DFT results

Task: estimate the DFT (LDA) result for a sheet of LuTe3 (on the lattice of YTe3).
Answer: DOS within ~0.2 eV of E$_F$ 0.267 states/eV per atom

Q: What does DFT (LDA) give for AgIn (P4/mmm, tetragonal) (+3.6% isotropic strain within the (001) plane)?
A: The DOS within ~0.2 eV of E$_F$ is 0.355 states/eV per atom and the mean in-plane normal stress in the tension-positive convention is 2.845 GPa.

Q: What does rev-vdW-DF2 give for In$_4$C$_2$Ge (R3m, rhombohedral)?
A: The DOS within ~0.2 eV of E$_F$ is 0.315 states/eV per atom.

Task: estimate the DFT-PBE result for a 2D sheet of vanadium(IV) selenide (uniaxial ε = -3% along the shortest lattice translation).
Answer: DOS within ~0.2 eV of E$_F$ 0.499 states/eV per atom, spin polarization ratio near the Fermi energy -12.76 %, maximum local spin moment 0.654 μ_B, energy relative to the unstrained structure 6.853 meV atom⁻¹ and uniaxial stress (tension positive) -2.116 N/m

Task: estimate the DFT-PBE result for Sn$_3$Ge$_2$Si (P3m1, trigonal).
Answer: DOS within ~0.2 eV of E$_F$ 0.142 states/eV per atom

Task: estimate the optB88-vdW result for TaSnS$_2$Se$_2$ (P3m1, trigonal).
Answer: DOS within ~0.2 eV of E$_F$ 0.497 states/eV per atom

Task: estimate the AM05 result for Ta$_3$TiVC$_5$ (I4mm, tetragonal) (uniaxial strain ε = +2.25% along [001]).
Answer: DOS within ~0.2 eV of E$_F$ 0.417 states/eV per atom

Q: What does DFT-PBE give for Co$_3$Ge$_2$Se$_2$ (R$\bar{3}$m, rhombohedral) (uniaxial strain ε = +2.4% along [0001])?
A: The DOS within ~0.2 eV of E$_F$ is 0.660 states/eV per atom.

Q: What does DFT-PBE give for Fe$_3$CoB$_4$ (Pm, monoclinic) (ε = +2% along [001], all other strain components zero)?
A: The DOS within ~0.2 eV of E$_F$ is 0.685 states/eV per atom, the spin polarization ratio near the Fermi energy is -68.13 %, the maximum local spin moment is 1.373 μ_B, the energy relative to the unstrained structure is 3.470 meV atom⁻¹ and the uniaxial stress (tension positive) is 7.055 GPa.

Q: What does DFT (r2SCAN) give for SrCaHfAlO$_6$ (F$\bar{4}$3m, cubic)?
A: The DOS within ~0.2 eV of E$_F$ is 0.440 states/eV per atom.

Task: estimate the DFT (r2SCAN) result for a sheet of CeLaTe6 (-1% biaxial strain in its plane) (remark: doubtful).
Answer: DOS within ~0.2 eV of E$_F$ 0.321 states/eV per atom, spin polarization ratio near the Fermi energy 44.56 % and maximum local spin moment 0.873 μ_B

Task: estimate the DFT-PBEsol result for SrZrPd$_4$As$_2$ (R$\bar{3}$m, rhombohedral) (at 2 GPa).
Answer: DOS within ~0.2 eV of E$_F$ 0.203 states/eV per atom

Task: estimate the rev-vdW-DF2 result for TaWCr$_2$P$_4$ (Amm2, orthorhombic) (at 6 GPa).
Answer: DOS within ~0.2 eV of E$_F$ 0.435 states/eV per atom

Q: What does DFT (r2SCAN) give for TaRuRhCo (Pmmm) (+3% uniaxial strain along [010], other dimensions held)?
A: The DOS within ~0.2 eV of E$_F$ is 0.850 states/eV per atom and the mean Fermi velocity ⟨v$_F$⟩ is 3.878 10⁵ m/s.

Task: estimate the DFT-PBE result for Mg$_3$Li$_2$Au (P$\bar{3}$m1, trigonal).
Answer: DOS within ~0.2 eV of E$_F$ 0.341 states/eV per atom

Task: estimate the DFT-PBEsol result for rhodium ditelluride (Pnnm, orthorhombic) (uniaxial strain ε = -0.5% along [010]) (remark: doubtful: the average over energy may be far from the value at the Fermi level itself, and can even change the other way).
Answer: DOS within ~0.2 eV of E$_F$ 0.721 states/eV per atom

Task: estimate the optB88-vdW result for TaMoSTe$_3$ (P3m1, trigonal) (uniaxial strain ε = -3.6% along [1$\bar{1}$00]).
Answer: DOS within ~0.2 eV of E$_F$ 0.591 states/eV per atom, energy relative to the unstrained structure 12.87 meV atom⁻¹ and uniaxial stress (tension positive) -4.456 GPa

Q: What does WC give for MnCoNi6 (P4/mmm) (+4.5% shear strain between [100] and [001])?
A: The DOS within ~0.2 eV of E$_F$ is 1.184 states/eV per atom, the spin polarization ratio near the Fermi energy is -62.25 % and the maximum local spin moment is 3.292 μ_B.

Q: What does DFT-PBEsol give for copper?
A: The DOS within ~0.2 eV of E$_F$ is 0.296 states/eV per atom, the mean Fermi velocity ⟨v$_F$⟩ is 10.99 10⁵ m/s, the G$_{VRH}$ is 58.81 GPa, the Young's modulus (Voigt–Reuss–Hill average) is 157.7 GPa, the stiffness matrix element C11 is 205.5 GPa and the stiffness matrix element C44 is 92.09 GPa.
Experimentally, it has a shear modulus of 47 GPa (298 K), a Young's modulus of 124 GPa (bulk), a C11 of 169 GPa (cubic, single crystal, 298 K, adiabatic) and a C44 of 75 GPa (from elastic measurements).

Task: estimate the DFT (LDA) result for AuCd3 (Pm-3m) (+1.6% biaxial strain in the (001) plane, other dimensions held).
Answer: DOS within ~0.2 eV of E$_F$ 0.311 states/eV per atom

Q: What does revTPSS give for Hf3Zn (Pmm2) (on the lattice of Ti3Zn)?
A: The DOS within ~0.2 eV of E$_F$ is 0.701 states/eV per atom and the mean Fermi velocity ⟨v$_F$⟩ is 2.987 10⁵ m/s.

Task: estimate the DFT (r2SCAN) result for W$_2$TaSi$_3$ (Cm, monoclinic).
Answer: DOS within ~0.2 eV of E$_F$ 0.439 states/eV per atom

Task: estimate the DFT (r2SCAN) result for ordered Ta$_{0.5}$Nb$_{0.5}$O$_2$ (Cmmm, orthorhombic) (at 12 GPa).
Answer: DOS within ~0.2 eV of E$_F$ 0.430 states/eV per atom

Q: What does LAK give for D019 Fe$_3$Sn (spin polarization neglected)?
A: The DOS within ~0.2 eV of E$_F$ is 2.982 states/eV per atom.